Simulation summary

At the r²SCAN level, Cu4TlS3 (space group P4/mmm) shows a formation energy from the elements of -0.3 eV per atom. At the DD-RSH-CAM level, calcium pentafluoroaluminate (space group P21/c) shows a computed energy band gap of 14.3 eV.